DFT results

Task: estimate the DD-PBE0 on HSE06 geometries result for F on O's site next to a vacancy of Al in alpha-Al2O3 (R-3c) (charge 0, spin 1, about C1 symmetry, nucleus: F with 3 Al at 1.85 to 2.06 Å, part of the defect, 3.1 Å from the atom with the most spin).
Answer: Fermi contact hyperfine constant for ¹⁹F 0.62 MHz, ¹⁹F dipolar hyperfine coupling T (A∥ = A<sub>iso</sub> + 2T) 3.16 MHz and Voronoi atomic spin population ρ 0.003 electrons

Task: estimate the HSE result for F on O's site next to a vacancy of Ga in β-Ga2O3 (C2/m) (charge -1, spin 1/2, on the Ga site with 4 O at a mean 1.84 Å and the O site with 3 Ga at a mean 1.91 Å, about Cs symmetry, nucleus: F with 2 Ga at 1.95 to 1.96 Å, part of the defect, 6.31 Å from the atom with the most spin) (remark: in a test radical the isotropic part was over 25% off the all-electron value).
Answer: Fermi contact hyperfine constant for ¹⁹F 0.31 MHz and ¹⁹F dipolar hyperfine coupling T (A∥ = A<sub>iso</sub> + 2T) -0.22 MHz

Task: estimate the HSE result for F on O's site next to interstitial F in monoclinic HfO2 (P21/c) (charge +1, spin 1/2, on the O site with 3 Hf at a mean 2.08 Å, about C1 symmetry, nucleus: F with 1 O at 2.13 Å, 3 Hf at 2.22 to 2.47 Å and 1 F at 2.29 Å, part of the defect, 2.13 Å from the atom with the most spin) (remark: a lower, rearranged state exists; in a test radical the isotropic part was over 25% off the all-electron value).
Answer: Fermi contact hyperfine constant for ¹⁹F 316 MHz and ¹⁹F dipolar hyperfine coupling T (A∥ = A<sub>iso</sub> + 2T) 150 MHz

Task: estimate the r²SCAN on HSE06 geometries result for an interstitial fluorine atom complexed with substitutional tin in diamond cubic Si (charge 0, spin 1/2, about Cs symmetry, nucleus: F with 1 Si at 1.66 Å and 1 Sn at 2.20 Å, part of the defect, 2.2 Å from the atom with the most spin) (remark: this charge is never the stable one; probably depends on the cell's size; in a test radical the isotropic part was over 25% off the all-electron value).
Answer: Fermi contact hyperfine constant for ¹⁹F 198 MHz and ¹⁹F dipolar hyperfine coupling T (A∥ = A<sub>iso</sub> + 2T) 5.05 MHz

Q: What does HSE give for F on O's site next to a vacancy of O in monoclinic ZrO2 (P21/c) (charge 0, spin 1/2, on the O site with 4 Zr at a mean 2.21 Å and the O site with 3 Zr at a mean 2.09 Å, about C1 symmetry, nucleus: F with 3 Zr at 2.14 to 2.27 Å, part of the defect, 2.23 Å from the atom with the most spin) (remark: in a test radical the isotropic part was over 25% off the all-electron value)?
A: The Fermi contact hyperfine constant for ¹⁹F is 15.2 MHz and the ¹⁹F dipolar hyperfine coupling T (A∥ = A<sub>iso</sub> + 2T) is 19.9 MHz.

Q: What does DD-PBE0 on HSE06 geometries give for Al on Ga's site next to interstitial F in InGaZnO4 (P2/m) (Ga and Zn ordered in rows, charge 0, spin 1/2, about C1 symmetry, nucleus: F with 1 Al at 1.78 Å and 2 Zn at 1.97 to 2.13 Å, part of the defect, 2.18 Å from the atom with the most spin)?
A: The Fermi contact hyperfine constant for ¹⁹F is 77.1 MHz, the ¹⁹F dipolar hyperfine coupling T (A∥ = A<sub>iso</sub> + 2T) is 89.2 MHz and the Voronoi atomic spin population ρ is 0.040 electrons.

Task: estimate the HSE result for F on O's site next to interstitial F in α-quartz SiO2 (P3221) (charge -1, spin 1/2, about C1 symmetry, nucleus: F with 1 Si at 1.74 Å, part of the defect, 2.19 Å from the atom with the most spin) (remark: this charge is never the stable one; in a test radical the isotropic part was over 25% off the all-electron value).
Answer: Fermi contact hyperfine constant for ¹⁹F 526 MHz and ¹⁹F dipolar hyperfine coupling T (A∥ = A<sub>iso</sub> + 2T) 165 MHz

Q: What does HSE give for an interstitial fluorine atom complexed with an interstitial fluorine atom in c-In<sub>2</sub>O<sub>3</sub> (charge -1, spin 1/2, about C1 symmetry, nucleus: F with 3 In at 2.19 to 2.26 Å and 3 O at 2.45 to 2.48 Å, part of the defect, 5.3 Å from the atom with the most spin) (remark: in a test radical the isotropic part was over 25% off the all-electron value)?
A: The Fermi contact hyperfine constant for ¹⁹F is 0.04 MHz and the ¹⁹F dipolar hyperfine coupling T (A∥ = A<sub>iso</sub> + 2T) is 1.47 MHz.